Computed values

Compound & Space group & System & Functional & Remark & Result \\
\hline
Ca3AsCl3 & Pm-3m & gap: G0W0, wavelength: 589, thickness: 500 & an independent-particle absorption spectrum (r2SCAN, shifted to G0W0's gap) & - & calculated optical absorption edge minus bandgap 0.00 eV; refractive index at a wavelength of 589 nm 1.97; birefringence at a wavelength of 589 nm 0.000 \\
tetragonal Ac₂ZnO₄ & P4/nmm, #129 & - & DFT (r2SCAN) & or more & effective hole mass mh* along the direction of largest mass 50 m0 \\
orthorhombic Ag₂PdO₂ & Immm, #71 & - & HSE06 with spin-orbit coupling & - & signed inversion gap at the HSE06 level (positive if normal, negative if inverted) 3.13 eV; energy gap Eg from HSE06 with spin-orbit interaction 1.10 eV; topological bandgap Eg,topo (HSE06) 0.00 eV \\
YRh4Be6 & P-6m2 & - & DFT (r2SCAN) & - & enthalpy of formation -0.37 eV atom⁻¹ \\